DFT results

1. Ce2SeF4 (space group R-3m), (10-11) surface, 3.5 Å film: SevenNet-l3i5+D3(BJ) (machine-learned potential) E_surf 0.78 J/m^2
2. HgZn2S3 (space group P3m1), (11-20) surface, 9.7 Å film: TM (remark: doubtful: it includes the strain energy of another functional's geometry) E_surf 0.37 J/m^2
3. cubic Mg2Sc6N(111) surface (space group Fm-3m), 15.7 Å film: r2SCAN E_surf 1.28 J/m^2
4. tetragonal Mg2Y3Ag(110) surface (space group P4/mmm), 10.4 Å film: BEEF-vdW (remark: doubtful: it includes the strain energy of another functional's geometry) E_surf 1.05 J/m^2
5. tetragonal Ti2V2Mn(110) surface (space group I4/mmm), 8.5 Å film: HSE06 (remark: doubtful: it includes the strain energy of another functional's geometry) E_surf 2.76 J/m^2
6. tetragonal ZrCuGe(001) surface (space group P4/nmm), 13.3 Å film: HSE06 (remark: doubtful: it includes the strain energy of another functional's geometry) E_surf 2.00 J/m^2
7. YPd2Sn (space group Fm-3m), (110) surface, 4.7 Å film: PBEsol E_surf 1.07 J/m^2
8. monoclinic Mo5Ag(100) surface (space group P2/m), 5.3 Å film: EAM (force field) E_surf 2.43 J/m^2
9. orthorhombic In3Ga2AsSb4(100) surface (space group Imm2), 6.7 Å film: AM05 (remark: doubtful: it includes the strain energy of another functional's geometry) E_surf 0.48 J/m^2
10. trigonal InB2P2As(11-20) surface (space group P3m1), 5.2 Å film: HSE06 (remark: doubtful: it includes the strain energy of another functional's geometry) E_surf 0.57 J/m^2
11. TaCo5Al4 (space group P4/mmm), (101) surface, 8.2 Å film: r2SCAN E_surf 2.71 J/m^2
12. tetragonal HfCo2Al5(100) surface (space group I4/mmm), 9.8 Å film: r2SCAN E_surf 2.21 J/m^2
13. orthorhombic Sc3RhGaAl2Sn2(010) surface (space group Amm2), 6.0 Å film: SG4 (remark: doubtful: it includes the strain energy of another functional's geometry) E_surf 1.27 J/m^2
14. trigonal Au5In2Sb2(11-20) surface (space group P-3m1), 8.2 Å film: r2SCAN E_surf 0.56 J/m^2
15. orthorhombic MnCo2(001) surface (space group Cmcm), 3.9 Å film: PBEsol+SOC E_surf 2.98 J/m^2
16. Co4Pt3Pd2Ni (space group P4/mmm), (110) surface, 5.6 Å film: EAM (force field) E_surf 2.23 J/m^2
17. NaLuO2 (space group R-3m), (10-10) surface, 4.8 Å film: r2SCAN E_surf 2.04 J/m^2
18. hexagonal Ni5Si(10-10) surface (space group P-62m), 14.7 Å film: HSE06 (remark: doubtful: it includes the strain energy of another functional's geometry) E_surf 2.34 J/m^2
19. orthorhombic Tl2HgSe2(010) surface (space group Pbam), 5.7 Å film: rev-vdW-DF2 (remark: doubtful: it includes the strain energy of another functional's geometry) E_surf 0.37 J/m^2
20. fcc RuH(110) surface, 11.2 Å film: LDA (remark: doubtful: it includes the strain energy of another functional's geometry) E_surf 2.81 J/m^2
21. tetragonal Fe5Co4Ni(110) surface (space group P4/m), 8.8 Å film: PBEsol E_surf 2.96 J/m^2
22. orthorhombic Cs2AgVS4(010) surface (space group Fddd), 17.4 Å film: HSE06 E_surf 0.20 J/m^2
23. rhombohedral Co2PdNi4(11-20) surface (space group R-3m), 6.3 Å film: LDA (remark: doubtful: it includes the strain energy of another functional's geometry) E_surf 2.98 J/m^2
24. TiAl2 (space group Pmmn), (100) surface, 6.2 Å film: r2SCAN E_surf 1.49 J/m^2